DFT results

[r2SCAN meta-GGA] Zr2AlC MAX phase (P63/mmc): DOS near E_F (about ±0.4 eV) = 0.349 states/eV per atom
[r2SCAN+rVV10] Ta8N5 (P4/mmm), Sb substituting for Ta (site 4 of 4), 12.5% Sb: DOS near E_F (about ±0.4 eV) = 0.441 states/eV per atom
[r2SCAN meta-GGA] C2Hf5N3 (C2/m, no. 12): DOS near E_F (about ±0.4 eV) = 0.210 states/eV per atom
[revPBE] PtRhRu2 (P3m1, no. 156), Co(Ru) (next to 3 Pt and 9 Ru), x_Co = 25%: DOS near E_F (about ±0.4 eV) = 1.244 states/eV per atom, spin polarization around the Fermi energy = -5.40 %, cell spin magnetic moment = 2.064 μ_B, maximum site-projected spin moment = 1.651 μ_B
[DFT-LDA] NbO8Sn2V (Immm, no. 71): DOS near E_F (about ±0.4 eV) = 0.291 states/eV per atom, spin polarization around the Fermi energy = 77.06 %, maximum site-projected spin moment = 1.634 μ_B
[DFT (PBE)] A15 SnZr3, neutral v(Sn), 32-atom supercell: DOS near E_F (about ±0.4 eV) = 1.256 states/eV per atom
[PW91] Co12NbTa2W (I4/mmm, no. 139): DOS near E_F (about ±0.4 eV) = 0.935 states/eV per atom
[revPBE] C2Si2SnTa (Imm2, no. 44), N(C) (next to 4 Si), x_N = 10%: DOS near E_F (about ±0.4 eV) = 0.292 states/eV per atom